Simulation summary

1. CoAu6Si (space group P4/mmm, No. 123), cell parameters taken from CoPd6Si: LDA mean distance to the nearest neighbour 2.655 Å, mean distance from the Au site to its 12 nearest neighbours 2.673 Å
2. Ni3Sn2Sb2 (space group C2/m, No. 12), uniaxial strain ε = -3% along [001]: LDA lattice constant a 12.09 Å, lattice constant b 4.053 Å, lattice constant c 5.014 Å, density 9.101 g/cm³, mean distance to the nearest neighbour 2.526 Å, shortest distance from Ni to its first shell of neighbours 2.465 Å
3. GeSi2O6 (space group C2), -2.4% biaxial strain in the (001) plane: PBEsol lattice constant a 8.458 Å, lattice constant b 4.813 Å, lattice constant c 5.559 Å, density 3.300 g/cm³, mean distance to the nearest neighbour 1.638 Å, shortest distance from Ge to its first shell of neighbours 1.738 Å
4. Ca2TiNbO6 (space group P4/mmm, No. 123), cell parameters taken from Sr2TiNbO6: PBE density of states within about 0.2 eV of the Fermi level 0.228 states/eV per atom
5. HfZrNbN3 (space group I4mm, No. 107), (110) biaxial strain, ε = -2%: PBEsol energy relative to the unstrained cell 21.48 meV/atom, mean in-plane stress, positive in tension -16.00 GPa
6. Cd2In2O5 (space group P-3m1): MACE-MPA-0 (machine-learned potential) (remark: doubtful: it includes the strain energy of another functional's geometry) formation energy -1.37 eV/atom
7. Ga5AlP3As3 (space group Pm), +3.6% biaxial strain in the (010) plane, other dimensions held: LDA theoretical smallest direct gap 0.201 eV
8. CuPt-ordered GaAlAs2, ε_biax = +3.6% in the (0001) plane, all other strains zero: SCAN energy relative to the unstrained cell 31.93 meV/atom, mean in-plane stress, positive in tension 5.781 GPa
9. zinc-blende CdS (space group F-43m), -0.75% biaxial strain in the (111) plane: PBE (remark: doubtful) static dielectric constant 10.1 [experiment: unstrained CdS (P63mc): static permittivity 9.4 (low frequency)]
10. Y2WN2O2 (space group P-6m2, No. 187), at p = 2.5 GPa: r²SCAN density of states within about 0.2 eV of the Fermi level 0.326 states/eV per atom
11. GdMn2Sb2 (space group P-3m1): MACE-MPA-0 (machine-learned potential) elastic constant C44 24.44 GPa
12. AuCu3O8 (space group Amm2, No. 38), at p = 8 GPa: PBE+D3(BJ) (remark: doubtful) shortest distance from O to its first shell of neighbours 1.873 Å, longest distance from O to its first shell of neighbours 2.035 Å